Calculated properties

Al(acac)(CH3)2(ads) → Al(acac)(CH3)(ads) + CH3(ads) on Rh(100), acac: acetylacetonate by RPBE//rev-vdW-DF2 → energy of the transition state relative to the gas-phase reactant 0.47 eV
ferroelectric o-phase (Pca21) Hf0.5Zr0.5O2 (001) layer between two grounded Mo (110) contacts, 8 cation planes thick, ordered alloy, bcc Mo strained to fit the film, abrupt single-domain model, polarization counted from cubic fluorite, with Nb in place of all the outermost cations and 1/2 O added for each outermost cation at its top interface, polarized away from the top interface by PBEsol on r2SCAN+rVV10 geometries (remark: not checked against measurements) → shift of the top interface's electron barrier from the stoichiometric interface's 0.50 eV
one adsorbed P atom on an Ni(100) substrate by transition-state theory on r2SCAN+rVV10 with RPBE's prefactor (remark: this method missed its lab check on barriers) → rate per path of hopping in the easiest direction (25 °C) 6e-10 s⁻¹, rate per path of hopping in the easiest direction (100 °C) 1.6e-05 s⁻¹, rate per path of hopping in the easiest direction (250 °C) 1.8 s⁻¹, rate per path of hopping in the easiest direction (400 °C) 1100 s⁻¹
Si(111), with one OH on each top Si atom, ordered monolayer of the silanetriol C4H12O3Si (O-H* + R-Si(OH)3 → O-Si(OH)2R* + H2O, R = butyl), 3.13 molecules per nm², 2 per cell by rev-vdW-DF2 (remark: this kind of calculation missed its lab check; the silanes aren't cross-linked) → monolayer thickness (from the uncoated surface's top atom to the molecules', not counting H) 6.2 Å
conversion of surface-bound Si2H6 to surface-bound SiH3SiH2 and one H adatom on Mo(110) with acac preadsorbed at an areal density of 2.3 nm⁻², 1.75 nm² cell, acac: acetylacetonate by harmonic transition-state theory on rev-vdW-DF2 (remark: this method missed its lab check on clean surfaces' barriers; the layer has a lower arrangement that the search missed; further bonds break past the saddle) → log10 of the reaction probability per collision from the gas (300 °C, if the layer doesn't block it) 0.0
Ga-Zn-O in the amorphous phase (Ga:Zn at. ratio 1:2), O atom (of a hydroxyl; neighbours Zn at 1.96 Å (which has 4 O), Zn at 2.02 Å (4 O), Zn at 2.27 Å (4 O); H at 0.990 Å; 0.99 Å from the defect) at interstitial H (charge +1; as a hydroxyl; nearest metals Zn at 2.3 Å, Zn at 2.5 Å, Ga at 2.6 Å, Zn at 2.8 Å and Ga at 2.9 Å) by r2SCAN ΔSCF (remark: a learned potential made the glass; includes a lasting rearrangement of the glass; without the cell's charged background, about 0.2 eV higher per unit of positive charge) → core-level O 1s binding-energy shift (relative to its element's mean in the defect-free film) 0.94 eV
surface-bound NH on aluminum-terminated Ni2Al3(10-11) by r2SCAN+rVV10//rev-vdW-DF2 (remark: the same calculation in rev-vdW-DF2 missed its lab check) → formation energy (against NH3(g) and H2(g)) -1.33 eV
dehydrated amorphous SiO2 with strained, exposed Si sites and 1.4 free OH/nm², N atom (bonded to 2 C and Ta, and to Si of the surface; one of 2 alike) of intact adsorbed Ta(NMe2)5, coverage 0.69 per nm² by HSE06 ΔSCF on r2SCAN+rVV10 geometries (remark: not checked against measurements; one small patch, and a learned potential made the glass; the surface is metastable, as it has a lower form; at best metastable, as a reacted form is lower) → core-level N 1s binding-energy shift (relative to N bonded to 2 C and Ta in gaseous Ta(NMe2)5, a mean over 5 such atoms) 1.62 eV
Ga-Zn-O in the amorphous phase (Ga:Zn at. ratio 2:1), Ga atom (bonded to 5 O; 3.29 Å from the defect) at an O vacancy holding two H (charge +2; as one H on metal and a hydroxyl; the missing O was bonded to 2 Ga and 1 Zn; nearest metals Ga at 1.7 Å, Zn at 2.0 Å, Ga at 2.5 Å, Zn at 2.9 Å and Ga at 3.1 Å) by HSE06 on r2SCAN geometries (remark: such values missed their lab check; a learned potential made the glass; includes a lasting rearrangement of the glass) → quadrupole coupling C_Q of ⁷¹Ga 16.4 MHz
MFM capacitor at V = 0 (film: Pca21 HfO2 (001), both electrodes: TiN (111) with Ti termination), 8 cation planes thick, rock-salt TiN strained to fit the film, abrupt single-domain model, polarization counted from cubic fluorite, with 1/2 O removed and 1/2 F added for each outermost cation at its top interface, polarized toward the top interface by PBEsol on r2SCAN+rVV10 geometries (remark: the same calculation in HSE06 missed its lab check) → electron barrier (interface that the polarization points away from) 0.90 eV, electron barrier (interface that the polarization points toward) 0.86 eV, hole barrier (interface that the polarization points away from) 3.47 eV, hole barrier (interface that the polarization points toward) 3.52 eV
(100)-oriented HfF4 surface, reaction Hf(CH3COO)3* + F* + CH3COOH(g) → Hf(CH3COO)4* + HF(g) at a top Hf atom (originally bonded to 6 F), 1.52 nm² cell by r2SCAN+rVV10 (remark: not checked against measurements; a state may be metastable) → reaction energy of the ligand's uptake 0.90 eV
AlCl3 adsorbed on Al/Sc-terminated Al3Sc(111) precovered with 2.5 acac per nm², 2.03 nm² cell, acac: acetylacetonate by rev-vdW-DF2 (remark: the layer rearranges into a higher form than its reference, and a lower one may exist) → net Bader charge on the adsorbate -0.90 e, work function change on adsorption 0.32 eV, highest harmonic wavenumber of the adsorbate 455 cm-1
hydroxylated anatase TiO2(001), with 4.7 terminal OH per nm², adsorbed product of the step O-TiF3* + H2O → O-TiF2(OH)* + HF (earlier: TiF4 binds at O-H and loses F as HF), coverage 0.78 per nm² by r2SCAN on r2SCAN+rVV10 geometries (remark: the real surface's full reconstruction is left out; the product may have lower forms) → shift of the vacuum level by the adsorbate (relative to the adsorbate-free surface) 0.32 eV
ordered Hf0.5Zr0.5O2 in Pc, complex formed by Sr on the Hf site and W on the Hf site, polar orthorhombic phase, Hf and Zr in alternate (001) planes, charge -2, spin 1, about C1 symmetry, nucleus: W with 7 O at 2.00 to 2.20 Å, part of the defect and with the most spin by HSE06 (remark: transition-metal guests' couplings missed their lab check; much of the isotropic part may be the PAW potential's error; the PAW potential made test molecules' isotropic parts too large; the orbital term is left out, and may be large; the isotropic part lacks core polarization; in a test radical the isotropic part was over 25% off the all-electron value) → principal ¹⁸³W hyperfine value (smallest in size) -166 MHz, principal ¹⁸³W hyperfine value (middle in size) -188 MHz, principal ¹⁸³W hyperfine value (largest in size) -192 MHz
Ta substituting for one N atom 2.1 Å below the (100) surface of TiN, Ta relaxes off the site by rev-vdW-DF2 (remark: this method missed its lab check on pure metals; metastable, as a structure with a displaced host atom lies over 1 eV lower) → substitution energy (Ta taken from solid Ta, N returned to gaseous NH3 minus 3/2 H2) 11.74 eV, segregation energy (from the like site 4.3 Å deep, negative if this site is favored) 0.32 eV
reaction AlH(CH3)2* → Al(CH3)2* + H* on Al-terminated RuAl(100) precovered with 2.5 Me-amd per nm², 1.61 nm² cell, Me-amd: N,N'-dimethylacetamidinate by optB88-vdW//rev-vdW-DF2 (remark: the same calculation in rev-vdW-DF2 missed its lab check on clean surfaces' barriers) → activation barrier from the adsorbed reactant 0.93 eV, reverse activation barrier from the separately adsorbed products 0.34 eV, energy of the transition state relative to the gas-phase reactant -0.86 eV
initially bare Ru(10-10), after adsorbing 2.2 F per nm², removal of one surface atom as Ru(g), 0.92 nm² cell by r2SCAN+rVV10 (remark: not checked against measurements; an upper bound; its electronic state is in doubt; not fully relaxed; r2SCAN+rVV10's magnetism here may be an artefact) → removal energy (at the easiest site found, with any ligands taken from the surface) 7.90 eV
amorphous In-Ga-Zn-O (In:Ga:Zn = 3:2:1), O atom (bonded to 1 In, 1 Ga and 2 Zn; to 1 Ga and 2 Zn without the defect; 2.70 Å from the defect) at an O vacancy holding one H (charge +1; as H on metal; the missing O was bonded to 2 In, 1 Ga and 1 Zn; nearest metals In at 2.0 Å, In at 2.1 Å, Ga at 2.7 Å, Zn at 2.9 Å and Zn at 3.0 Å) by LAK on r2SCAN geometries (remark: such values missed their lab check; a learned potential made the glass) → quadrupole coupling C_Q of ¹⁷O -2.91 MHz
monoclinic HfO2, complex formed by N on the O site and Ta on the Hf site, on the O site with 4 Hf neighbours at a mean 2.20 Å, net spin 1 μB at charge -1 and 2 μB at charge -2 by HSE06 (remark: the pair isn't bound at some charges; such energies were too low in their lab check) → vertical photoionization energy (electron release from charge -2) 0.94 eV
gas-phase dissociation BH(tBu)2 → B(tBu)2 + H by CCSD(T)//ωB97X-D3(BJ) (remark: not checked against measurements) → bond dissociation energy at 0 K 4.38 eV
melt-quenched amorphous InGaZnO4 (quench rate 3 K/ps), O atom (bonded to 2 In and 1 Zn; 1.54 Å from the defect) at interstitial H (charge +1; as a hydroxyl; nearest metals Ga at 2.2 Å, Zn at 2.4 Å, Zn at 2.4 Å, Zn at 2.5 Å and In at 2.7 Å) by r2SCAN (remark: not checked against measurements; a learned potential made the glass; without the cell's charged background, about 0.2 eV higher per unit of positive charge; with the core hole its sign may differ) → initial-state O 1s binding-energy shift (relative to its element's mean in the defect-free film) -0.04 eV, initial-state O 1s binding-energy shift (relative to the same atom without the defect) 0.37 eV
β-Si3N4(0001) with 6.0 × 10¹⁴ OH/cm² and 6.0 × 10¹⁴ NH/cm², etch step (*N)SiF3 + HF(g) + H2O(g) → *NH + H2O(g) + SiF4(g) (HF breaking the last Si-N back bond, with H2O as the proton's relay; once the site has reacted with 2 HF), 1.50 nm² cell by HSE06-D3(BJ)//r2SCAN+rVV10 with a CCSD(T) cluster correction (remark: not checked against measurements; the reference surface relaxed to a lower form; the surface is metastable, as it has a lower form) → reaction energy (from the separated reactants to the separated products) -0.75 eV, reaction energy (from the separated reactants to the adsorbed products, before desorption) -1.57 eV, desorption energy of both gaseous products 0.82 eV
tetragonal rutile SnO2, S on the O site, net spin 1 μB at charge +1 and 0 μB at charge 0 by HISS (remark: one charge is never the lowest (negative U)) → mass-weighted displacement ΔQ between the charge states (+1/0) 2.88 amu^½ Å, largest displacement of an atom between the charge states (+1/0) 0.29 Å
interstitial H near the interface of SiO2 on Si0.75Ge0.25(110) strained to Si, 2.2 Å into the Si0.75Ge0.25 from interface 1, bonded to 2 Si at charge +1, bonded to 1 Si at charge -1 by HSE06 (remark: one site in one model; this method missed its lab check) → isotropic Si-29 hyperfine coupling of the atom with the most spin (charge state 0) -351.7 MHz